Calculated properties

## YZr2N3 (yttrium zirconium nitride) [P-3m1, No. 164], (11-20) slab, 9.8 Å film
r2SCAN results
density of electronic states g(E) within roughly 0.2 eV on either side of the Fermi level: 0.329 states/eV per atom